Within one-shot HSE06 on r2SCAN+rVV10 orbitals and geometries, a free-standing (011) film of 7 cation layers cut from antipolar orthorhombic (Pbca) HfO2 (indexed on a 10.0 × 5.2 × 5.0 Å cell, bare) (remark: not checked against measurements; the k-mesh can miss a band edge) is found to have an E_vac − E_CBM(bulk) averaged over both faces of 1.73 eV.
Within HSE06 on r2SCAN+rVV10 geometries, a free-standing (011) slab of monoclinic (P21/c) Hf0.5Zr0.5O2 with 8 cation layers (ordering: alternating Hf/Zr planes, surface substitution: O → NH, 1 per face per cell, cell area: 38 Å²) (remark: not checked against measurements; sensitive to the arrangement of H; the k-mesh can miss a band edge) is found to have an electron affinity χ referenced to the bulk CBM on the side with the higher vacuum level of 1.68 eV and an electron affinity E_vac − EC (bulk EC, lower of the two faces' vacuum levels) of 1.63 eV.
a freestanding (111)-oriented ZrO2 thin film 5 cation layers thick, cut from the ferroelectric orthorhombic Pca2_1 phase (polar along c, each face carrying 1 × 2 Cl in place of 1 O per 46 Å²) was studied in r2SCAN+rVV10 (remark: not checked against measurements; it may have no barrier to the lower form; only metastable; the k-mesh can miss a band edge), where its electron affinity of the P+ face measured from the bulk EC equals 2.89 eV and its χ (bulk CBM, P⁻ surface) equals 4.49 eV.